Compound & Space group & System & Theory & Remark & Result \\
\hline
cubic Sc$_5$CuS$_8$ & No. 216 & neutral Sc-site vacancy (4-fold site), 28 atoms per supercell & HSE06 & - & calculated widest gap near the Fermi level 2.149 eV; calculated gap between filled and empty levels 0.000 eV \\
CuMn2S4 & I41/amd & Co substituting for Mn, 1 in 8 & PBEsol & - & density of states within about 0.4 eV of the Fermi level 0.467 states/eV per atom; spin polarisation near the Fermi level -48.30 %; net spin moment of the cell 17.77 μB; largest spin moment on one atom 2.439 μB \\
orthorhombic SrO$_3$ & No. 41 & - & HSE06 & - & electron effective mass 1.14 electron masses \\
rhombohedral KVS$_2$O$_8$ & No. 148 & substitutional F impurity at the O site (4-fold site), 1/32 substitution & HSE06 & doubtful & calculated widest gap near the Fermi level 2.229 eV \\
orthorhombic Ba$_2$CuZn & No. 38 & (010) surface, 14.0 Å thick layer & HSE06 & doubtful: it includes the strain energy of another functional's geometry & surface energy 0.43 J/m² \\
cubic KVCl$_6$ & No. 216 & (110) surface, 6.8 Å thick layer & HSE06 & - & electron affinity 5.94 eV \\
tetragonal SrMgLaIn & No. 99 & (110) surface, 11.1 Å thick layer & r²SCAN+SOC & - & density of states within about 0.2 eV of the Fermi level 0.916 states/eV per atom \\
trigonal RbGaPH & No. 156 & - & r2SCAN & - & calculated widest gap near the Fermi level 2.099 eV; calculated gap between filled and empty levels 2.099 eV \\